First-principles data

Task: estimate the MACE-MPA-0+D3(BJ) (machine-learned potential) result for cubic KLaSn₂O₆ (potassium lanthanum tin oxide) (Fm3̄m) (remark: without LO-TO splitting).
Answer: highest phonon wavenumber at q = 0 (without LO–TO splitting) 812 cm-1

Q: What does SevenNet-0 (machine-learned potential) give for AuPb2Si2 (Aea2) (remark: without LO-TO splitting)?
A: The highest phonon wavenumber at q = 0 (without LO–TO splitting) is 389 cm-1.